Computed values

C on Se's site in free-standing monolayer 1T-PtSe2 was studied in hybrid DFT (HSE06) (remark: a charge is only barely stable; such values missed their lab check), where its (0/1−) thermodynamic transition level above the valence band edge equals 1.89 eV, its (0/1−) thermodynamic transition level below the conduction band edge equals 0.09 eV and its (0/-1) charge transition level relative to the vacuum level equals -4.25 eV.
The H–H complex (H$_{\mathrm{i}}$–H$_{\mathrm{i}}$) in zircon-type hafnium(IV) silicate (most stable geometry for each charge state) was studied in DFT (r2SCAN) (remark: the pair may not be bound; not checked against measurements), where its (2+/0) thermodynamic transition level above the valence band edge equals 2.92 eV, its pressure dependence of the (+2/0) level above E$_V$, d(E$_T$ − E$_V$)/dP equals -3 meV/GPa and its ∂(E$_{CBM}$ − ε(+2/0))/∂P equals 27 meV/GPa.
W on Al's site in GaAl7N8 (Cm) (an ordered alloy, on the 4b site with 4 N neighbours at a mean 1.89 Å) was studied in DD-RSH-CAM (remark: spin-orbit coupling matters here, and is left out; less sure for a partly filled d or f shell), where its (0/2−) thermodynamic transition level above the valence band edge equals 5.46 eV and its (0/2−) thermodynamic transition level below the conduction band edge equals 0.53 eV.
Within dielectric-dependent range-separated hybrid r²SCAN, interstitial vanadium inside the layer in free-standing monolayer 2H-MoSe2 (remark: such values missed their lab check) is found to have a (1+/0) thermodynamic transition level above the valence band edge of 1.31 eV, a (1+/0) thermodynamic transition level below the conduction band edge of 1.13 eV, a (+1/0) charge transition level relative to the vacuum level of -4.68 eV, a (0/1−) thermodynamic transition level above the valence band edge of 2.14 eV, a (0/1−) thermodynamic transition level below the conduction band edge of 0.29 eV and a (0/-1) charge transition level relative to the vacuum level of -3.84 eV.
A Ti-on-Zr substitution (Ti$_{\mathrm{Zr}}$) in zircon (ZrSiO$_4$) was studied in DD-RSH-CAM (remark: less sure for a partly filled d or f shell; the carriers may be the host's own; a charge may not be stable; this method missed its lab check), where its (1−/2−) thermodynamic transition level above the valence band edge equals 6.94 eV and its (1−/2−) thermodynamic transition level below the conduction band edge equals 1.03 eV.
Within hybrid DFT (HSE06), Ge on Si's site next to a vacancy of N in beta-Si3N4 (P63/m) (on the N site with 3 Si neighbours at a mean 1.73 Å, net spin 1 μB at charge 0 and 0 μB at charge -1, in a metastable form at charge -1) is found to have a (0/1−) thermodynamic transition level above the valence band edge of 2.98 eV and a (0/1−) thermodynamic transition level below the conduction band edge of 2.79 eV.
Within hybrid DFT (HSE06), a Zn-on-Zr substitution (Zn$_{\mathrm{Zr}}$) in t-zirconium(IV) oxide (remark: the host's gap may be too narrow) is found to have a (0/2−) thermodynamic transition level above the valence band edge of 1.65 eV and a (0/2−) thermodynamic transition level below the conduction band edge of 4.09 eV.
An interstitial Au atom (Au$_{\mathrm{i}}$) in 2H-tungsten(IV) selenide was studied in r²SCAN+rVV10 with HSE06 band edges (remark: a lower state may be missing; spin-orbit coupling matters here, and is left out; less sure for a partly filled d or f shell; a charge may not be stable), where its (1+/0) thermodynamic transition level above the valence band edge equals 1.07 eV, its (1+/0) thermodynamic transition level below the conduction band edge equals 0.43 eV, its (0/1−) thermodynamic transition level above the valence band edge equals 1.18 eV and its (0/1−) thermodynamic transition level below the conduction band edge equals 0.32 eV.
Within hybrid DFT (HSE06), a Si-on-Zr substitution (Si$_{\mathrm{Zr}}$) in triclinic hafnium zirconate (HfZrO$_4$) (P$\bar{1}$) (atomically ordered alloy) (remark: the carriers may be the host's own; a charge may not be stable; the host's gap may be too narrow) is found to have a (4+/2+) thermodynamic transition level above the valence band edge of 0.63 eV, a (4+/2+) thermodynamic transition level below the conduction band edge of 4.82 eV, a (2+/0) thermodynamic transition level above the valence band edge of 1.23 eV and a (2+/0) thermodynamic transition level below the conduction band edge of 4.22 eV.
Ni on C's site in 3C-SiC (F-43m) was studied in hybrid DFT (HSE06) (remark: less sure for a partly filled d or f shell; this method missed its lab check), where its (2+/1+) thermodynamic transition level above the valence band edge equals 1.73 eV, its (2+/1+) thermodynamic transition level below the conduction band edge equals 0.50 eV, its (1+/0) thermodynamic transition level above the valence band edge equals 2.00 eV and its (1+/0) thermodynamic transition level below the conduction band edge equals 0.23 eV.
Ce replacing Pb in ordered PbZr0.5Ti0.5O3 (R3m) (at the 3a Wyckoff position with 9 O nearest neighbours, average distance 2.77 Å) was studied in DD-RSH-CAM (remark: less sure for a partly filled d or f shell; not checked against measurements), where its (2+/1+) thermodynamic transition level above the valence band edge equals 1.35 eV, its (2+/1+) thermodynamic transition level below the conduction band edge equals 3.04 eV, its (1+/0) thermodynamic transition level above the valence band edge equals 3.22 eV and its (1+/0) thermodynamic transition level below the conduction band edge equals 1.16 eV.
Within r²SCAN+rVV10, vanadium on Mo's site in free-standing monolayer 2H-MoTe$_2$ (remark: such values missed their lab check) is found to have a (1+/0) thermodynamic transition level above the valence band edge of -0.19 eV, a (1+/0) thermodynamic transition level below the conduction band edge of 1.36 eV, a (+1/0) charge transition level relative to the vacuum level of -5.26 eV, a (0/1−) thermodynamic transition level above the valence band edge of 0.43 eV, a (0/1−) thermodynamic transition level below the conduction band edge of 0.75 eV and a (0/-1) charge transition level relative to the vacuum level of -4.65 eV.
Within hybrid DFT (HSE06), single Pt vacancy in a freestanding 1T-PtS$_2$ monolayer (remark: the defect holds the carrier little better than the perfect sheet does; such values missed their lab check) is found to have a (2+/1+) thermodynamic transition level above the valence band edge of -0.38 eV, a (2+/1+) thermodynamic transition level below the conduction band edge of 3.07 eV and a (+2/+1) charge transition level relative to the vacuum level of -7.40 eV.
The F–F complex (F$_{\mathrm{O}}$–F$_{\mathrm{O}}$) in monoclinic hafnium(IV) oxide (P2$_1$/c) (most stable geometry for each charge state) was studied in DD-r²SCAN (remark: not checked against measurements), where its (0/1−) thermodynamic transition level above the valence band edge equals 6.00 eV, its pressure dependence of the (0/-1) level above E$_V$, d(E$_T$ − E$_V$)/dP equals 16 meV/GPa and its ∂(E$_{CBM}$ − ε(0/-1))/∂P equals -8 meV/GPa.
an interstitial Cd in OSG (SiCOH) (a quarter of bridging linkages CH$_2$) (energetically preferred site of each cell, arithmetic mean over cells) was studied in PBEsol on r²SCAN geometries (remark: not checked against measurements; the glass is a bond-switching model), where its (2+/1+) thermodynamic transition level above the valence band edge equals 0.84 eV and its (1+/0) thermodynamic transition level above the valence band edge equals 1.09 eV.
Within dielectric-dependent range-separated hybrid r²SCAN, substitutional W on the Hf site in freestanding 1T-HfS$_2$ monolayer (remark: such values missed their lab check) is found to have a (0/1−) thermodynamic transition level above the valence band edge of 1.84 eV, a (0/1−) thermodynamic transition level below the conduction band edge of 1.22 eV and a (0/-1) charge transition level relative to the vacuum level of -5.66 eV.
Within G0W0@r²SCAN + r²SCAN relaxation energies, an interstitial Ti atom (Ti$_{\mathrm{i}}$) in monoclinic tetraboron carbide (B$_4$C) (Cm) (remark: a lower state may be missing; less sure for a partly filled d or f shell; a charge may not be stable; an unsure finite-size correction; the host's gap may be too narrow; not converged with the cell's size; not checked against measurements) is found to have a (4+/3+) thermodynamic transition level above the valence band edge of 0.14 eV.
Within rev-vdW-DF2, platinum interstitial embedded in the layer of an unsupported 2H-MoS$_2$ monolayer (remark: the same atoms are lower as another defect; such values missed their lab check) is found to have a (2+/1+) thermodynamic transition level above the valence band edge of -0.25 eV, a (2+/1+) thermodynamic transition level below the conduction band edge of 1.97 eV, a (+2/+1) charge transition level relative to the vacuum level of -6.41 eV, a (1+/0) thermodynamic transition level above the valence band edge of 0.80 eV, a (1+/0) thermodynamic transition level below the conduction band edge of 0.93 eV and a (+1/0) charge transition level relative to the vacuum level of -5.36 eV.
A Li-on-Al substitution (Li$_{\mathrm{Al}}$) in corundum (aluminum(III) oxide) (most stable geometry for each charge state) was studied in HSEsol (remark: not checked against measurements), where its (1−/2−) thermodynamic transition level above the valence band edge equals 1.42 eV, its pressure dependence of the (-1/-2) level above E$_V$, d(E$_T$ − E$_V$)/dP equals 3 meV/GPa and its ∂(E$_{CBM}$ − ε(-1/-2))/∂P equals 47 meV/GPa.
O interstitial in amorphous InGaZnO$_4$ (site of a peroxide dumbbell at defect charge 0, one O lying 1.91 and 2.08 Å from two Ga atoms, its partner 2.00 Å from Zn and 2.17 Å from In) was studied in DFT (r2SCAN) (remark: a learned potential made the glass; not checked against measurements, and a related check on crystals missed; one site in one model; includes a lasting rearrangement of the glass), where its (0/2−) thermodynamic transition level above the valence band edge equals 0.43 eV.
A vanadium-on-Al substitution in aluminium nitride (AlN) was studied in r²SCAN with HSE06 band edges (remark: less sure for a partly filled d or f shell; the host's gap may be too narrow; this method missed its lab check), where its (2+/1+) thermodynamic transition level above the valence band edge equals 1.76 eV, its (2+/1+) thermodynamic transition level below the conduction band edge equals 3.84 eV, its (1+/0) thermodynamic transition level above the valence band edge equals 2.61 eV, its (1+/0) thermodynamic transition level below the conduction band edge equals 2.99 eV, its (0/1−) thermodynamic transition level above the valence band edge equals 4.80 eV and its (0/1−) thermodynamic transition level below the conduction band edge equals 0.80 eV.
An As-on-Y substitution (As$_{\mathrm{Y}}$) in rhombohedral yttrium oxide fluoride (R$\bar{3}$m) was studied in hybrid DFT (HSE06) (remark: the host's gap may be too narrow), where its (2+/0) thermodynamic transition level above the valence band edge equals 2.66 eV, its (2+/0) thermodynamic transition level below the conduction band edge equals 3.97 eV, its (0/2−) thermodynamic transition level above the valence band edge equals 4.86 eV and its (0/2−) thermodynamic transition level below the conduction band edge equals 1.76 eV.
Within HISS, an interstitial H atom (H$_{\mathrm{i}}$) in indium monophosphide (InP) (net spin moment: 1 μB for charge 0, 0 μB for charge -1, metastable defect configuration for charge 0) (remark: one charge is never the lowest (negative U); this method missed its lab check) is found to have a (0/1−) thermodynamic transition level above the valence band edge of 0.73 eV and a (0/1−) thermodynamic transition level below the conduction band edge of 1.00 eV.
Within G0W0@r²SCAN + r²SCAN relaxation energies, a Ru-on-Al substitution (Ru$_{\mathrm{Al}}$) in rhombohedral lanthanum aluminium oxide (remark: less sure for a partly filled d or f shell; r2SCAN misplaces the host's 4f levels; the host's gap may be too narrow; not converged with the cell's size; not checked against measurements) is found to have a (0/1−) thermodynamic transition level above the valence band edge of 3.74 eV.
Within r²SCAN with HSE06 band edges, Cu on Ga's site in α-Ga2O3 (R-3c) (remark: less sure for a partly filled d or f shell; a charge may not be stable; the host's gap may be too narrow; this method missed its lab check) is found to have a (1−/2−) thermodynamic transition level above the valence band edge of 4.48 eV and a (1−/2−) thermodynamic transition level below the conduction band edge of 0.16 eV.
A B-on-As substitution (B$_{\mathrm{As}}$) in cubic In$_3$AlAs$_4$ (P$\bar{4}$3m) (atomically ordered alloy) was studied in DD-RSH-CAM (remark: not converged with the cell's size; spin-orbit coupling matters here, and is left out), where its (0/1−) thermodynamic transition level above the valence band edge equals 0.06 eV and its (0/1−) thermodynamic transition level below the conduction band edge equals 1.09 eV.
Within hybrid DFT (HSE06), C on Si's site next to N on Si's site in diamond cubic Si (Fd-3m) (in its lowest form at each charge) is found to have a (0/1−) thermodynamic transition level above the valence band edge of 0.57 eV, a pressure dependence of the (0/-1) level above E$_V$, d(E$_T$ − E$_V$)/dP of -15 meV/GPa and a ∂(E$_{CBM}$ − ε(0/-1))/∂P of -3 meV/GPa.
Within DFT (r2SCAN), one N atom replacing one O atom in amorphous In-Ga oxide (In:Ga atomic ratio 3:1) (O site with d(O–Ga) = 1.82 Å and d(O–In) = 2.23, 2.24 Å in the defect-free cell) (remark: a learned potential made the glass; not checked against measurements, and a related check on crystals missed; one site in one model) is found to have a (1+/1−) thermodynamic transition level above the valence band edge of 0.90 eV.
A Si-on-B substitution (Si$_{\mathrm{B}}$) in cubic boron nitride (BN) (F$\bar{4}$3m) (most stable geometry for each charge state) was studied in DFT (r2SCAN) (remark: one charge would lose its carrier to a band; not checked against measurements), where its (1+/1−) thermodynamic transition level above the valence band edge equals 5.09 eV, its pressure dependence of the (+1/-1) level above E$_V$, d(E$_T$ − E$_V$)/dP equals 11 meV/GPa and its ∂(E$_{CBM}$ − ε(+1/-1))/∂P equals -8 meV/GPa.
Within G0W0@r²SCAN + r²SCAN relaxation energies, Ni on Cu's site in Cu2O (Pn-3m) (remark: spin-orbit coupling matters here, and is left out; less sure for a partly filled d or f shell; a doubtful quasiparticle; not converged with the cell's size; not checked against measurements) is found to have a (0/1−) thermodynamic transition level above the valence band edge of 1.40 eV.
Within hybrid DFT (HSE06), a Ru-on-Ti substitution (Ru$_{\mathrm{Ti}}$) in rutile titanium(IV) oxide (P4$_2$/mnm) (remark: less sure for a partly filled d or f shell; the host's gap is unsure) is found to have a (1+/0) thermodynamic transition level above the valence band edge of 1.60 eV, a (1+/0) thermodynamic transition level below the conduction band edge of 1.81 eV, a (0/1−) thermodynamic transition level above the valence band edge of 2.15 eV, a (0/1−) thermodynamic transition level below the conduction band edge of 1.25 eV, a (1−/2−) thermodynamic transition level above the valence band edge of 2.73 eV and a (1−/2−) thermodynamic transition level below the conduction band edge of 0.68 eV.
an extra Ru atom in amorphous ZrO2 (mean over cells' lowest sites) was studied in DFT (r2SCAN) (remark: not checked against measurements; a learned potential made the glass), where its (4+/3+) thermodynamic transition level above the valence band edge equals 1.36 eV, its (3+/2+) thermodynamic transition level above the valence band edge equals 1.86 eV, its (2+/1+) thermodynamic transition level above the valence band edge equals 2.63 eV, its (1+/0) thermodynamic transition level above the valence band edge equals 2.84 eV and its (0/1−) thermodynamic transition level above the valence band edge equals 3.54 eV.